First-principles data

Ta₂WC₃ in C2/m (ε_biax = +0.5% in the (001) plane) was studied in DFT (PBEsol), where its atomic volume equals 11 Å^3/atom.
LaY in P6̄m2 (ε_biax = +1.2% in the (0001) plane) was studied in DFT (PBEsol), where its strain component in the direction normal to (0001) equals -0.792 %.
Cs₂PbSnBr₆ in P4/mmm (+1.2% [100] uniaxial strain) was studied in DFT (PBE), where its lattice parameter c equals 11.89 Å, its D_calc equals 4.171 g/cc, its average nearest-neighbor distance ⟨dNN⟩ equals 3.210 Å, its minimum distance from Sn to its nearest neighbors equals 2.933 Å, its longest Sn bond length in the first coordination shell equals 3.015 Å and its mean ε_trans equals -0.164 %.
Within DFT (PBE), Sr₂ZrRuO₆ in I4/m (+0.8% [001] uniaxial strain) is found to have a calculated band gap Eg of 0.0 eV.